First-principles data

reaction SiCl* + H* → HCl* + Si* on Co/Si-terminated CoSi(100) precovered with 16.2 Si per nm², surface cell area 1.17 nm² by optB88-vdW//rev-vdW-DF2 (remark: the same calculation in rev-vdW-DF2 missed its lab check on clean surfaces' barriers; the barrier may be far too high, as the path may not begin at the reactant's lowest pose; the surface itself rearranges; the layer rearranges into a lower form than its reference; the layer is metastable; it binds differently on the clean surface) -> transition-state destabilisation relative to the clean surface, both energies referenced to the gas (positive = less stable) 0.21 eV
the gas-phase reaction TiF3Cl → TiF3 + Cl by a collision-limit estimate on CCSD(T)//PBE0-D3(BJ) (remark: not checked against measurements) -> upper-limit estimate of log10(k_∞ / s⁻¹) at T = 200 °C -25.8, upper-limit estimate of log10(k_∞ / s⁻¹) at T = 300 °C -18.4, upper-limit estimate of log10(k_∞ / s⁻¹) at T = 400 °C -13.2
O vacancy decorated with 2 H atoms near the amorphous HfO2/amorphous In2O3 interface, depth in a-HfO2 = 1.0 Å, relative to interface 1 by HISS (remark: one site in one model; a lower structure may be missing; the passivant doesn't stay bonded at the defect; not checked against measurements) -> binding energy of 2 H relative to free atoms (positive = bound), with the Fermi level at the valence band maximum of amorphous In2O3 11.54 eV, binding energy of 2 H relative to free atoms (positive = bound), with the Fermi level at midgap of amorphous In2O3 8.58 eV, binding energy against dissociation into 2 free H atoms (positive = bound), at E_F = E_C of amorphous In2O3 5.62 eV
amorphous In-Ga-Zn oxide (In:Ga:Zn = 3:2:1), O atom (bonded to 3 Ga at 1.86 to 1.88 Å), defect-free, quenched sample 2 by LAK on r2SCAN geometries (remark: such values missed their lab check; a learned potential made the glass) -> C_Q(¹⁷O) 3.85 MHz
gas-phase reaction ZrMeCl3 → ZrCl3 + Me by ωB97M(2)//PBE0-D3(BJ) (remark: not checked against measurements) -> bond dissociation enthalpy, ΔH_298 293.4 kJ mol⁻¹
bare Ru(0001), band of the skeletal bend at N bonded to two C, Hf and Ru (mixed with the rock of CH3 bonded to N; the higher in wavenumber of 2 such; 2 modes per cell) at the reacting site after the step Hf(NMe2)4 → Hf(NMe2)3* + NMe2*, 1.0 nm² cell by rev-vdW-DF2 (remark: not checked against measurements; the product may have lower forms) -> integrated IR absorption intensity per cell, polarised along the surface normal 1.2 km/mol
P21/c Hf0.5Zr0.5O2 with 3.12% of the cations replaced by Sr, charge-balanced by O vacancies at 1.56% site concentration, film constrained in plane to the (111) net of the polar phase, biaxially strained by +2%, own lowest-energy orientation, alloy modeled by one Zr16Hf15SrO63 SQS by r2SCAN meta-GGA (remark: not checked against measurements) -> shortest cell edge in the pseudocubic setting 4.980 Å, intermediate-length cell edge in the pseudocubic setting 5.154 Å, longest pseudocubic axis 5.339 Å
C2H6* → C2H5* + H* on Al/Co-terminated CoAl(110) by r2SCAN+rVV10//rev-vdW-DF2 (remark: not checked against measurements; the slab's lower magnetic state isn't used) -> energy change of the surface reaction, each species adsorbed on its own -0.51 eV
the gas-phase reaction La(OMe)3 + NH3 → La(NH2)(OMe)2 + MeOH by transition-state theory on ωB97M-V (remark: not checked against measurements; the saddle lies below the separated products; the reactants first form a complex; the barrier from the reactants' complex may be much higher) -> log10 of the effective first-order rate constant in s⁻¹ for 100 Pa of coreactant at 200 °C -1.7, log10 of the effective first-order rate constant in s⁻¹ for 100 Pa of coreactant at 300 °C -0.1, log10 of the effective first-order rate constant in s⁻¹ for 100 Pa of coreactant at 400 °C 1.1
gaseous Co(OH)2, name: dihydroxocobalt by ωB97M-V//ωB97X-D3(BJ) (remark: not checked against measurements) -> vertical ionisation energy (VIE) 9.87 eV, adiabatic IP 9.49 eV, EA_v 1.03 eV, adiabatic electron affinity (EA_a) 1.29 eV, vertical detachment energy (VDE) of the anion 1.51 eV
clean Si(100)-p(2×2) with buckled dimers, one impact of a neutral 25 eV Ar atom, incident along the normal, on a line that passes 1.31 Å from Si 0.7 Å below the top and 0.90 Å from Si 1.4 Å below the top, slab at 0 K, at the moment of the greatest force on the projectile by r2SCAN meta-GGA (remark: not checked against measurements; one trajectory, not a mean) -> potential energy with respect to the substrate at rest and the projectile at infinite separation 10.47 eV
solid Si12H12O18 (SMILES O1[SiH]2O[SiH]3O[SiH]4O[SiH]1O[SiH]1O[SiH](O2)O[SiH]2O[SiH]5O[SiH](O[SiH](O2)O3)O[SiH](O[SiH](O5)O1)O4), molecular crystal, space group Pbca, 8 formula units per primitive cell by PBE0-D4//rev-vdW-DF2 (remark: the same calculation in rev-vdW-DF2 missed its lab check on differences between like compounds) -> static energy of sublimation ΔE_sub, phonons and molecular vibrations excluded 171.4 kJ mol⁻¹, sublimation enthalpy at 298 K from the static energy with a −2RT correction 166.5 kJ mol⁻¹, DFT-D4 dispersion term in the electronic sublimation energy 200.7 kJ mol⁻¹
O vacancy in an orthorhombic-phase Hf0.5Zr0.5O2 stack with TiN(111) top and bottom electrodes and an additional 5.6 O atoms/nm², 6.3×10¹³ defects/cm² in orthorhombic Hf0.5Zr0.5O2, on sites bonded to 1 Hf and 2 Zr, 3.8 Å from the electrode's outermost atomic layer at interface 2 by HSE06 hybrid DFT (remark: one site in one model; includes a false magnetism of the electrode; not checked against measurements) -> E^f at E_F of the metal electrode, vs. O2 molecules 5.90 eV, ΔE_scav for O from this site to an interstitial position in the bulk-like part of the electrode (< 0 favourable) 6.98 eV, energy to transfer this site's O onto an already vacant N site of the electrode (negative if energetically favourable) 1.45 eV, E(O moved to nearer interface) − E(O at this site) 2.05 eV
amorphous SiO2 surface bearing 4.1 OH groups per nm², reaction O-H* + Ru(EtCp)2 → O-Ru(EtCp)* + EtCpH (Ru(EtCp)2 = bis(ethylcyclopentadienyl)ruthenium) at a full inhibitor layer of (diethylamino)trimethylsilane (bound by SiMe3(NEt2) + H* → SiC3H9* + C4H11N; 2.8 per nm²), less one molecule per cell,, 1.45 nm² supercell by optB88-vdW//r2SCAN+rVV10 (remark: not checked against measurements; one patch of a glass that a learned potential made; the slab has a lower form) -> TS energy relative to separated reactants 1.18 eV, activation barrier from the adsorbed state 2.28 eV, reaction energy from the separated reactants to the adsorbed products 0.38 eV, net reaction energy with reactants and products at infinite separation 1.64 eV
pair of neutral Li and Ga atoms in vacuum, ΔE = E_pair − ΣE_atom, lowest electronic state identified by scalar-relativistic r2SCAN (remark: not checked against measurements) -> interatomic potential at 0.7 Å 75.43 eV, interatomic potential at 0.8 Å 46.35 eV, interatomic potential at 0.9 Å 29.61 eV, interatomic potential at 1 Å 19.65 eV, interatomic potential at 1.1 Å 13.43 eV, interatomic potential at 1.2 Å 9.328 eV
pair of neutral He and Ti atoms in vacuum, ΔE = E_pair − ΣE_atom, lowest electronic state identified by scalar-relativistic r2SCAN (remark: not checked against measurements; r2SCAN's free Ti atom has a configuration that isn't the lowest in CCSD(T)) -> interatomic potential at 0.45 Å 174.6 eV, interatomic potential at 0.5 Å 130.0 eV, interatomic potential at 0.6 Å 77.02 eV, interatomic potential at 0.7 Å 48.85 eV, interatomic potential at 0.8 Å 32.10 eV, interatomic potential at 0.9 Å 21.26 eV
bare Cu2O(111) surface, reaction Cu* + Htfac(g) → Cu vacancy holding 1 H + Cu(tfac)(g) (tfac = trifluoroacetylacetonate) at a top Cu atom (originally bonded to 1 O), 1.24 nm² surface cell by RPBE//r2SCAN+rVV10 (remark: r2SCAN+rVV10 missed its lab check on which materials etch; its electronic state is in doubt) -> overall ΔE per removed atom 1.03 eV
clean W(110), Mo atom (in Cl2MoO; bonded to O and 2 Cl, and to 2 W of the surface) of the adsorbed product of the step MoO2Cl2 → MoOCl2* + O*, adsorbate coverage of 0.88 per nm² by r2SCAN ΔSCF on r2SCAN+rVV10 geometries (remark: not checked against measurements; the product may have lower forms; less sure for a transition metal in a compound) -> Mo 3d5/2 core-level shift (CLS) referenced to Mo with 2 O and 2 Cl neighbors in the free MoO2Cl2 molecule, with the adsorbate-free substrate's work function added -6.70 eV, Mo 3d5/2 core-level shift excluding final-state screening (vs. Mo coordinated to 2 O and 2 Cl in MoO2Cl2 gas, adsorbate-free substrate work function added) -2.56 eV, final-state (screening) part of the Mo 3d5/2 shift (relative to Mo bonded to 2 O and 2 Cl in gaseous MoO2Cl2, after adding the adsorbate-free surface's work function) -4.14 eV
electron-impact production of H⁺ from gaseous NiH with neutral Ni and 2 free electrons in the final state by CCSD(T)//ωB97X-D3(BJ) (remark: not checked against measurements) -> thermodynamic threshold (T = 0 K) 16.48 eV
amorphous In2O3, O atom (bonded to 5 In; to 4 In without the defect; 3.39 Å from the defect) at an O vacancy (charge +2; the missing O was bonded to 4 In; nearest metals In at 1.9 Å, In at 2.3 Å, In at 2.6 Å, In at 2.8 Å and In at 3.0 Å) by HSE06 on r2SCAN geometries (remark: such values missed their lab check; a learned potential made the glass) -> C_Q(¹⁷O) -1.76 MHz
free pair of neutral cobalt atoms, ΔE = E_pair − ΣE_atom, lowest electronic state identified by scalar-relativistic LDA (remark: not checked against measurements) -> interatomic potential at 1.2 Å 17.32 eV, interatomic potential at 1.3 Å 8.076 eV, interatomic potential at 1.4 Å 2.867 eV, interatomic potential at 1.5 Å -0.469 eV, interatomic potential at 1.6 Å -2.463 eV, interatomic potential at 1.8 Å -4.035 eV
beta-Ga2O3 (C2/m), vacancy of Ga, charge 0, spin 1/2, on the Ga site with 4 O at a mean 1.84 Å, about C1 symmetry, nucleus: O with 1 O at 1.31 Å and 1 Ga at 2.20 Å, with the most spin by DD-PBE0 on HSE06 geometries (remark: this charge is never the stable one) -> ¹⁷O isotropic hyperfine coupling constant -53.2 MHz, axial component of the ¹⁷O hyperfine tensor, (A∥ − A_iso)/2 -103 MHz, e²qQ/h for ¹⁷O 16.3 MHz, spin-up minus spin-down electron count in the atom's Voronoi cell 0.595 electrons
PSG with a cation fraction P/(P + Si) of 1/9 (model Si32P4O74), one Ar atom, TS geometry at one supercell's bottleneck, ringed by 9 Si and 9 O atoms and centred 1.56 Å from the nearest atom of the empty host, with a closest Ar–O contact of 2.63 Å by r2SCAN+rVV10 (remark: the glass is a bond-switching model) -> highest harmonic frequency of the guest (host atoms fixed) 210 1/cm, guest harm. vib. freq. (2nd highest, glass fixed) 170 1/cm
amorphous indium gallium zinc oxide with an atomic ratio of In:Ga:Zn = 4:1:1, In atom (bonded to 6 O; 3.99 Å from the defect) at an O vacancy holding two H (charge 0; as two H on metals; the missing O was bonded to 3 In and 1 Zn; nearest metals In at 2.1 Å, In at 2.1 Å, In at 2.1 Å, In at 3.3 Å and In at 3.8 Å) by LAK on r2SCAN geometries (remark: such values missed their lab check, which had only other elements; a learned potential made the glass; includes a lasting rearrangement of the glass) -> quadrupole coupling constant C_Q of ¹¹⁵In -184 MHz
Co(NO)* ⟶ Co* + NO* dissociation on the Si-terminated (111) facet of CoSi2 by rev-vdW-DF2 (remark: this method missed its lab check; an earlier saddle may be higher) -> activation energy from the adsorbed reactant 1.52 eV
bond scission of adsorbed SiHCH2CHCH2 that gives CH2CHCH2* and SiH* on the Si-terminated (111) surface of NiSi2 by optB88-vdW//rev-vdW-DF2 (remark: not checked against measurements) -> energy change of the surface reaction, each species adsorbed on its own 0.34 eV
SiO2 on the (001) surface of Si0.75Ge0.25 constrained in plane to the silicon lattice, interstitial H (charge +1; 4.5 Å into the amorphous SiO2 from the interface; nearest its centre are H at 0.0 Å, O at 1.0 Å and Si at 2.3 Å) in a stack by PBEsol on HSE06 geometries (remark: atoms' shifts narrowly missed their lab check; one small model of the interface; the alloy is an ordered stand-in) -> change in initial-state O 1s binding energy caused by the defect at one atom 1.0 Å from its centre 3.76 eV, defect-induced Si 2p BE shift without final-state effects (mean of 2 atoms 2.3 Å from the defect center) 1.65 eV, change in initial-state O 1s binding energy caused by the defect at one atom 2.4 Å from its centre 1.26 eV, change in initial-state O 1s binding energy caused by the defect at one atom 2.7 Å from its centre 1.23 eV, defect-induced initial-state O 1s binding-energy shift for one atom 2.8 Å from the defect center (lower-valued of 2 site types at that distance) 0.66 eV, defect-induced initial-state O 1s binding-energy shift for one atom 2.8 Å from the defect center (higher-valued of 2 site types at that distance) 0.83 eV
H3PO4-mediated Si–N bond cleavage in the Si(NH2)2F-NHSiH3 cluster model of SiN_x in water, with 3 extra explicit water molecules and 1 M etchant, via an associative route by ωB97M-V/C-PCM//B3LYP-D4 (remark: this method missed its lab check) -> Gibbs free energy of the third intermediate (adduct) relative to the separated reactants at 25 °C -44.3 kJ mol⁻¹, free energy of TS4 (3 hydrogen transfers) relative to the isolated reactants at 25 °C -36.0 kJ mol⁻¹, free energy ΔG of the fourth reaction intermediate referenced to infinitely separated reactants (adduct, 25 °C) -87.5 kJ mol⁻¹, free energy of TS5 (Si-N bond breaking) at 25 °C with respect to the separated reactants -57.4 kJ mol⁻¹, ΔG of the product complex vs. separated reactants (25 °C) -75.7 kJ mol⁻¹
the gas-phase dissociation CrOBr2 → CrBr2 + O by r2SCAN-D4//ωB97X-D3(BJ) (remark: not checked against measurements) -> dissociation energy at 0 K 5.21 eV
gaseous N2H, name: diazenyl radical by r2SCAN-D4//ωB97X-D3(BJ) (remark: the neutral has a lower form) -> adiabatic IP 8.53 eV
the gas-phase dissociative electron attachment e⁻ + NiF(dmap) → NiF + dmap⁻, dmap: 1-dimethylamino-2-propoxo by ωB97M-V//ωB97X-D3(BJ) (remark: not checked against measurements) -> thermodynamic threshold (T = 0 K) 2.75 eV
diamond-cubic Ge (Fd-3m), Re on Ge's site, net spin 1 μB at charge 0 and 0 μB at charge -1 by DD-r2SCAN (remark: such values missed their lab check) -> classical (Franck-Condon) emission energy for radiative electron capture at charge 0 0.58 eV, vertical electron photoionization energy of the defect in charge state -1 0.68 eV, Franck-Condon photoionization energy for hole release from charge 0 0.12 eV